{"formula": "Cl2NTb2", "sg": "P-3m1, trigonal", "xc": "r2SCAN+D4", "bulk modulus [GPa]": 42}
{"formula": "La4O12Ti3", "sg": "R-3, rhombohedral", "xc": "BSE on r2SCAN", "O K-edge linear dichroism [Mb]": 0.50, "BSE depth of the lowest-energy O K-edge XAS peak below the CBM [eV]": 1.0}
{"formula": "Ni15Ti4O24", "sg": "P-3m1", "xc": "r2SCAN+U", "phonon mean free path at 50% cumulative lattice thermal conductivity at 300 K (BTE, r2SCAN+U) [nm]": 136.2, "four-phonon contribution to the total scattering rate of heat-carrying phonons at 300 K (BTE, r2SCAN+U) [%]": 3.0}
{"formula": "InMoO3", "sg": "P-1, triclinic", "xc": "Boltzmann equation in r2SCAN+U", "off-diagonal share of the phonon thermal conductivity at 300 K in an r2SCAN+U BTE calculation [%]": 8.31, "mean phonon Γ/ω (r2SCAN+U, 300 K) [%]": 2.0}
{"formula": "Y2Zn3", "sg": "Cmcm, orthorhombic", "xc": "PBEsol", "shear modulus G [GPa]": 33, "E-modulus [GPa]": 84}
{"formula": "IrNZr3", "sg": "Cmcm, orthorhombic", "xc": "r2SCAN+rVV10", "mass per unit volume [g/cc]": 9.48, "decomposition energy ΔEd (compound minus competing phases) [meV atom⁻¹]": -14, "atomization energy per atom [eV/atom]": 7.36, "DOS at the Fermi level [per eV per atom]": 0.49}
{"formula": "Nb4Pd5", "sg": "I4/mmm", "xc": "r2SCAN", "cell volume per atom [Å³/atom]": 16.1}
{"formula": "GdCo3Ga2", "sg": "P6/mmm", "xc": "r2SCAN", "remark": "the magnetic order is undecided", "magnetic moment [μ_B/atom]": 0.66}